orthorhombic ordered Hg0.5Zn0.5S(010) (space group Pna21), thickness t = 11.9 Å
functional: LDA
remark: doubtful: it includes the strain energy of another functional's geometry
surface energy: 0.5 J/m2

tetragonal Ti4MnRh3(110) (space group P4/mmm), thickness t = 4.2 Å
functional: PBEsol
surface energy: 2.2 J/m2

Ba2Ca7 (space group P-31m), (10-10) surface, 11.9 Å film
functional: PBEsol
surface energy: 0.5 J/m2

tetragonal La2FeAlO6(100) (space group I4/m), thickness t = 10.8 Å
functional: r2SCAN
remark: not the ground state
surface energy: 1.2 J/m2

monoclinic Nb5TiC6(010) (space group C2/m), thickness t = 14.1 Å
functional: HSE06
remark: doubtful: it includes the strain energy of another functional's geometry
surface energy: 3.4 J/m2

tetragonal Ta5Mo4Pt(101) (space group P4/mmm), thickness t = 6.3 Å
functional: r2SCAN
surface energy: 3.2 J/m2

PbSn2Te3 (space group Immm), (100) surface, 11.2 Å film
functional: PBEsol
surface energy: 0.4 J/m2

monoclinic RbSb2(110) (space group C2/m), thickness t = 4.0 Å
functional: HSE06
remark: doubtful: it includes the strain energy of another functional's geometry
surface energy: 0.3 J/m2

rhombohedral Co2Ni2Cu3(0001) (space group R-3m), thickness t = 14.3 Å
functional: EAM (force field)
surface energy: 1.8 J/m2

CaY3Zr2N6 (space group C2/m), (100) surface, 7.1 Å film
functional: PBEsol
surface energy: 1.4 J/m2

rhombohedral SrPtAl2(11-20) (space group R-3m), thickness t = 6.5 Å
functional: PBEsol
surface energy: 1.2 J/m2

hexagonal La3FeAl3Si2(10-10) (space group P-62m), thickness t = 12.2 Å
functional: PET-OMat-S (machine-learned potential)
surface energy: 0.9 J/m2

cubic ScAuAgGa(110) (space group F-43m), thickness t = 9.2 Å
functional: PBEsol
surface energy: 1.2 J/m2

hexagonal Hf3RhCo2Al3(10-10) (space group P-62m), thickness t = 11.9 Å
functional: r2SCAN+rVV10
surface energy: 2.6 J/m2

full-Heusler TiFe2Si(110), thickness t = 9.9 Å
functional: LDA
remark: doubtful: it includes the strain energy of another functional's geometry
surface energy: 3.1 J/m2

tetragonal TiMo2Ga2(100) (space group P4/mbm), thickness t = 10.0 Å
functional: HSE06
remark: doubtful: it includes the strain energy of another functional's geometry
surface energy: 2.9 J/m2